First-principles data

HSE06 run on Ca₂HgF₆ in Immm, (001) biaxial strain, ε = -2.4% finished: computed band gap = 4.98 eV